First-principles data

Within r2SCAN, orthorhombic La₂MgSeTe₃ (Pnma, #62) is found to have a net magnetization of 0.00 μB/atom.